Computed values

* C8H20Br4N2Pb (space group P21/c): r2SCAN+rVV10 electrons per atom (filled shells, Pb 6p) 1.2, band centre from the valence band top (filled shells, Pb 6p) -2.81 eV, electrons per atom (filled shells, C 2p) 3.0, band centre from the valence band top (filled shells, C 2p) -4.98 eV, electrons per atom (filled shells, Br 4p) 5.5, band centre from the valence band top (filled shells, Br 4p) -1.73 eV
* Rb3NaIr2O9 (space group P6_3/mmc): DFT (r2SCAN) resistivity times mean free path along worst axis 203 ×10⁻¹⁶ Ω m²
* FePt3 (space group Pmmm): DFT (r2SCAN) nearest neighbours (Pt–Pt) 2.69 Å, nearest neighbours (Fe–Pt) 2.71 Å
* Cs2NaBrF6 (space group I4/mmm): r2SCAN shifted to the HSE06 gap onset of direct absorption at 1 per μm 4.80 eV, calculated onset above band gap 0.11 eV, onset of direct absorption at 10 per μm 5.14 eV, direct absorption at 589 nm 0.00 per μm, efficiency of an ideal solar cell 0.5 μm thick by direct absorption 0.0 %